Computed values

With r²SCAN on HSE06 geometries, we obtain for substitutional vanadium on the hafnium site in monoclinic HfO₂ (space group P2₁/c, no. 14) (charge +2, spin 1/2, about C1 symmetry, nucleus: Hf with 7 O at 2.02 to 2.25 Å, 2.2 Å from the atom with the most spin) (remark: hardly checked against measurements for such a metal; a lower, rearranged state exists; the isotropic part lacks core polarization) an isotropic ¹⁷⁷Hf hyperfine coupling a of -13.1 MHz and an axial ¹⁷⁷Hf hyperfine coupling b (A∥ = a + 2b) of -0.70 MHz.